First-principles data

## Si(100)-(2×1) surface with one NH2 and one H per dimer and all NH2 groups aligned on one side of the row, reaction N-H* + MoCl5 → N-MoCl4* + HCl, 1.18 nm² cell
r2SCAN+rVV10 results
remark: other bonds change too
final-state (FS) bond length of the new Mo–N bond: 1.90 Å

## aminated monoclinic HfO2(001), with 3.8 bridging NH2 and 3.8 bridging OH per nm², reaction MoO2Cl2 → MoO2Cl* + Cl*, 1.06 nm² cell
r2SCAN+rVV10 results
remark: the slab has a lower form
final-state (FS) bond length of the new Mo–N bond: 2.09 Å
final-state (FS) bond length of the new Cl–Hf bond: 2.61 Å